1. tetragonal Mg5Ag2P4 (space group I-42m), (001)-oriented surface: r²SCAN surface energy 0.76 J/m2
2. tetragonal BaLa2S4 (space group I-42d), (100)-oriented surface: r²SCAN (remark: may be polar) surface energy 0.89 J/m2
3. rhombohedral Pt4Ge3As2Te3 (space group R3), (21-31)-oriented surface: r²SCAN+rVV10 surface energy 1.31 J/m2
4. hexagonal NbC (space group P6_3/mmc), (10-10)-oriented surface: r²SCAN surface energy 2.08 J/m2 [lab value: NbC (Fm-3m): mean surface energy = 2.35 J/m²]
5. AlSi7C8 (space group F-43m), (110) surface: r²SCAN surface energy 2.91 J/m2
6. orthorhombic Cs8AlO4 (space group Ibam), (011)-oriented surface: r²SCAN surface energy 0.07 J/m2
7. Bi2Mo3Te3 (space group C2/m), (10-1) surface: r²SCAN+rVV10 surface energy 0.30 J/m2
8. CdTe3 (space group Im-3m), (321) surface: r²SCAN+rVV10 surface energy 0.40 J/m2
9. orthorhombic Ti3SnO8 (space group Immm), (001)-oriented surface: r²SCAN surface energy 0.71 J/m2
10. tetragonal ordered Zr0.75Ti0.25O2 (space group I-42m), (100)-oriented surface: r²SCAN+rVV10 surface energy 1.76 J/m2
11. orthorhombic NaIn2S3 (space group Immm), (103)-oriented surface: r²SCAN+rVV10 surface energy 0.41 J/m2
12. orthorhombic BiReO4 (space group Cmcm), (111)-oriented surface: r²SCAN surface energy 0.93 J/m2
13. LiGaNbN3 (space group P21), (102) surface: r²SCAN surface energy 1.35 J/m2
14. rhombohedral Sn2P2S6 (space group R-3), (10-14)-oriented surface: r²SCAN+rVV10 surface energy 0.21 J/m2
15. cubic Zr3Ni2AlN (space group Fd-3m), (111)-oriented surface, no spin: r²SCAN surface energy 2.01 J/m2
16. Ge2SiH2SeCl2 (space group P21/c), (001) surface: r²SCAN+rVV10 surface energy 0.08 J/m2